Simulation summary

When Ga1 Y3 Zn3 in Imm2 is calculated with r²SCAN, the elastic constant (C11) is 80.2 GPa, the elastic constant (C12) is 58.9 GPa, the elastic constant (C13) is 41.6 GPa, the elastic constant (C22) is 121 GPa, the elastic constant (C23) is 51.6 GPa and the elastic constant (C33) is 125 GPa.